compound & symmetry & system & theory & result \\
\hline
LaReO$_{8}$S & I$\bar{4}$m2, #119 & temperature: 1200 & PET-MAD corrected by r2SCAN, by heating in classical dynamics & lowest temperature at which the thermally averaged structure changes symmetry on heating in MD with a DFT-corrected force field 338 K \\
Ba3Si2B6O16 & P-1 & - & r²SCAN & D$_{calc}$ 4.19 g/cm3; energy relative to competing phases 51 meV atom⁻¹; cohesive energy E$_{c}$ 6.55 eV/atom \\
VNbCrO$_{6}$ & Cmmm, #65 & - & r2SCAN+U & maximum atomic magnetic moment μ$_{max}$ 2.38 μB; μ_0M_s 0.49 T; E(lowest non-FM order) − E(FM) 1 meV per magnetic atom \\
rhenium tetrachloride & P2/m, #10 & - & r2SCAN+rVV10 & D$_{calc}$ 4.69 g/cm3; cohesive energy E$_{c}$ 3.49 eV/atom \\
LiMo2O4 & C2/m & - & r2SCAN+rVV10 & total magnetic moment per atom 0.00 Bohr magnetons per atom \\
MnScO3 & Pnma & - & r2SCAN+U & total magnetic moment per atom 0.80 Bohr magnetons per atom \\
Sn$_{2}$PbRa$_{2}$S$_{5}$ & P$\bar{1}$, #2 & - & r2SCAN+rVV10 & calculated band gap 1.73 eV \\
PdHfGe & P$\bar{6}$2m, #189 & - & r²SCAN & total magnetic moment per atom 0.00 Bohr magnetons per atom \\
LiCa2AlSn2 & P21/m & no spin & GGA-PBE & volume 25.1 Å³/atom \\
Mn$_{4}$SiO$_{7}$TeBr$_{2}$ & P2$_{1}$/m, #11 & - & HSE & HSE06 band gap reduction on ferromagnetic spin alignment 0.19 eV; FM-state bandgap (HSE06) 3.55 eV \\
Cu$_{2}$CsICl$_{2}$ & P2$_{1}$/m, #11 & - & HSEsol & calculated smallest direct gap 3.50 eV; calculated band gap including spin-orbit coupling 3.43 eV; D$_{calc}$ 4.45 g/cm3; energy relative to competing phases -13 meV atom⁻¹ \\
Ta$_{2}$SrB$_{2}$O$_{9}$ & R32, #155 & - & the learned potential PET-MAD, at its own relaxed structure and not DFT's & V$_{0}$ (MLIP-relaxed structure) 11.92 Å³/atom; MLFF-predicted E$_{form}$ after MLFF relaxation -3.036 eV/atom; machine-learned force field energy above the hull of competing phases at MLFF-optimised geometries 29 meV atom⁻¹ \\
IrAg$_{2}$LiF$_{6}$ & R$\bar{3}$, #148 & - & r²SCAN & formation enthalpy -1.75 eV/atom \\
BaReO4Cl & Pmn21 & - & r2SCAN+rVV10 & B$_{0}$ 44 GPa \\
Rb3IrO2 & P42/mnm & - & r²SCAN & volume 25.5 Å³/atom \\
ScBeP & P4/nmm & - & r²SCAN & formation enthalpy -0.78 eV/atom \\
Mn$_{2}$Rb$_{3}$CAs$_{2}$ & I4/mmm, #139 & - & r²SCAN & total magnetic moment per atom 0.00 Bohr magnetons per atom \\
K2U3O9 & P4mm & - & r2SCAN+U & total magnetic moment per atom 0.00 Bohr magnetons per atom \\
Ti5PdSb2 & P-4m2 & - & r²SCAN & total magnetic moment per atom 0.00 Bohr magnetons per atom \\
FeMnLuO$_{4}$ & P2/m, #10 & - & r²SCAN & maximum atomic magnetic moment μ$_{max}$ 3.84 μB; μ_0M_s 0.00 T; E(lowest non-FM order) − E(FM) -222 meV per magnetic atom \\
Nb$_{9}$Ti$_{4}$ & I4/m, #87 & - & GGA-PBEsol & total magnetic moment per atom 0.00 Bohr magnetons per atom \\
Fe$_{2}$O$_{5}$P & I4$_{1}$md, #109 & - & PBE0 & total magnetic moment per atom 0.00 Bohr magnetons per atom \\
Co3Os2Si & P63/mmc & - & r²SCAN & elastic shear modulus 141 GPa; modulus of elasticity in tension 364 GPa \\
Ba4ThSb2Se3 & R3m & - & r2SCAN+rVV10 & total magnetic moment per atom 0.00 Bohr magnetons per atom \\